- RuSi (space group Pm3̄m), osmium incorporated on the ruthenium sublattice: r2SCAN net Bader charge of osmium -1.26 e, Os magnetic moment 0 μ_B, V_rel 0.6 Å3, shortest Os-Si interatomic distance 2.53 Å, shortest Os-Ru interatomic distance 2.92 Å
- Ti2CN (space group I41/amd), Os on Ti's site, an ordered alloy: r2SCAN net Bader charge of osmium 0.97 e, Os magnetic moment 0 μ_B, V_rel 0.2 Å3, shortest Os-C interatomic distance 2.06 Å, shortest Os-N interatomic distance 2.16 Å